Simulation summary

formula; system; theory; remark; result
the reaction CH3CH(CH3)NC(CH)NCH(CH3)CH3* → CH3CH(CH3)NC(C)NCH(CH3)CH3* + H* on Co/Si-terminated CoSi2(110); -; r²SCAN+rVV10//rev-vdW-DF2; not checked against measurements; reaction energy (each species adsorbed separately) -0.07 eV
decomposition of CH3NC(CH3)N* to CH3CNCH3* and N* on the Sc/Si-terminated (010) surface of ScSi indexed with c < a < b; -; r²SCAN+rVV10//rev-vdW-DF2; not checked against measurements; reaction energy (each species adsorbed separately) 0.60 eV
elementary step Si3H8(ads) → SiH3SiH2SiH2(ads) + H(ads) on CsCl-structured RuSi(110) terminated by both Ru and Si, at CO precoverage of 6.2 nm⁻²; surface cell area 0.97 nm²; r²SCAN+rVV10//rev-vdW-DF2; "not checked against measurements; it may split as it lands"; reaction energy (each species adsorbed separately) -0.48 eV
the reaction Al(EtCp)(CH3)2* → Al(CH3)2* + (EtCp)* on Al-terminated NiAl(100); -; RPBE//rev-vdW-DF2; "this method puts whole depositions too far uphill; an adsorbate's ring lies on the surface, and has nearly left its metal"; reaction energy (each species adsorbed separately) -0.92 eV
(101) surface of α-cristobalite SiO2 with 4.9 Q³ silanols per nm²; "reaction O-H* + O-AlMe2* → (O)2AlMe* + CH4 (later ligand exchange; following O-H* + AlMe3 → O-AlMe2* + CH4; the grafted Al is bonded to one O and one OH of the surface), 1.63 nm² supercell"; HSE06-D3(BJ)//r²SCAN+rVV10; not checked against measurements; "reaction energy (to the separated products) -0.64 eV; reaction energy (to the separated products, at the best site found) -0.76 eV; reaction energy (to the adsorbed products, before desorption) -0.86 eV; desorption energy of the gaseous product 0.21 eV"
beta-ZrF4 (100); ligand transfer F* + CH3COOH → CH3COO* + HF, which hands CH3COO to a top Zr atom (originally bonded to 6 F), 1.54 nm² surface cell; HSE06-D3(BJ)//r²SCAN+rVV10; "not checked against measurements; the product has a lower form"; "reaction energy (from the separated reactants to the separated products) 0.29 eV; desorption energy of the gaseous product 0.84 eV"
otherwise unpassivated GaN(10-10) surface; reaction CH3* + H* → CH4(g) (recombinative desorption) at two bonded surface atoms (In-CH3 and N-H), 1.32 nm² surface cell; r²SCAN+rVV10; not checked against measurements; "reaction energy (to the separated products) 1.90 eV; reaction energy (to the adsorbed products, before desorption) 1.59 eV; desorption energy of the gaseous product 0.31 eV"
CHCCH* dissociation into CHC* and CH* on the Hf/N-terminated HfN(100) surface; -; r²SCAN+rVV10//rev-vdW-DF2; not checked against measurements; reaction energy (each species adsorbed separately) 1.28 eV
amorphous GeS2; reaction Ge-S + H2S → Ge-SH + H-S of one molecule with one Ge-S bond, mean over 3 typical bonds; r²SCAN+rVV10; "this method missed its lab check on reaction energies; a learned potential made the glass"; reaction energy (from the free gas and the empty glass, negative if favourable) 0.33 eV
carbon-doped oxide (SiCOH) with one CH3 for every three Si (amorphous Si30C10O55H30 model); reaction Si-O + H2S → Si-SH + H-O of one molecule with one Si-O bond, single 1.62 Å bond picked for low TS energy, attacked Si 4-fold coordinated by O, leaving O 2-fold coordinated by Si, bond angle at that O 122°; r²SCAN on r²SCAN+rVV10 geometries; "the same calculation in r2SCAN+rVV10 missed its lab check on reaction energies; the glass is a bond-switching model"; reaction energy (from the free gas and the empty glass, negative if favourable) 0.75 eV
NH3* → NH2* + H* on Ir(211) already carrying 1.8 × 10¹⁴ CH2CHCH2/cm²; surface cell area 1.09 nm²; optB88-vdW//rev-vdW-DF2; not checked against measurements; reaction energy (each species adsorbed separately) -0.67 eV
dissociation of SiCl2F* into SiCl2* and F* on the Si-terminated HfSi(210) surface (lattice parameters b < c < a); -; optB88-vdW//rev-vdW-DF2; not checked against measurements; reaction energy (each species adsorbed separately) -0.01 eV
CH3C(CH)NC* dissociation into CH3CCH* and CN* on the Ni/Si-terminated NiSi(111) surface; -; optB88-vdW//rev-vdW-DF2; "not checked against measurements; the surface itself rearranges"; reaction energy (each species adsorbed separately) -0.55 eV
diamond(100)-(2×1):H, one H on each dimer atom; etch step (*C)2(*CH)CH + F(g) → (*C)2(*CH)C• + HF(g) (F• taking H), 1.01 nm² surface cell; r²SCAN+rVV10; not checked against measurements; reaction energy (from the separated reactants to the separated products) -1.43 eV
the reaction H2* → 2 H* on Si-terminated PtSi(011) (axes b < a < c) precovered with 15.8 Si per nm²; 1.58 nm² cell; RPBE//rev-vdW-DF2; "not checked against measurements; the surface itself rearranges; the layer rearranges into a lower form than its reference; an adsorbed state may be short-lived; the search may have missed a lower arrangement of the layer"; reaction energy (each species adsorbed separately) -0.97 eV
hydrogenated a-SiC containing 42 atom % H (Si40C44H60 supercell); reaction Si-Si + CH3OH → Si-OCH3 + H-Si of one molecule with one Si-Si bond, average of 3 typical bonds; PBE0-D3(BJ) on r²SCAN+rVV10 geometries; "the same calculation in r2SCAN+rVV10 missed its lab check on reaction energies; the glass is a bond-switching model; many such bonds gave no path"; reaction energy (from the free gas and the empty glass, negative if favourable) 0.61 eV